- Ba2UCuO6 in I4/m, (100) surface, 8.5 Å film: DFT (r2SCAN) net spin moment 0.10 μB per atom
- AgNi2Cu2 in Fmm2: DFT (r2SCAN) net spin moment 0.26 μB per atom
- tetragonal Cr1 N5 Nb4 in I4/m: r2SCAN+rVV10 net spin moment 0.27 μB per atom
- orthorhombic Co2 Ir1 Ni3 Rh2 in Fmmm: DFT (r2SCAN) net spin moment 1.10 μB per atom
- Ni4Al, (001) film, about 7 Å thick, with Ga for the outermost Al: hybrid DFT (HSE06) (remark: doubtful: the cells may be in different spin or electronic states, so their differences needn't come from the stated change) net spin moment 0.60 μB per atom
- Sr3ReO6 in I4/m: DFT (r2SCAN) net spin moment 0.10 μB per atom
- rhombohedral Co5 Cu1 Ni1(11$\bar{2}$0) surface in R3m, d$_{slab}$ = 4.9 Å: DFT-PBEsol net spin moment 1.35 μB per atom
- ZrScCo4Al2 in P4/mmm: DFT (r2SCAN) net spin moment 0.27 μB per atom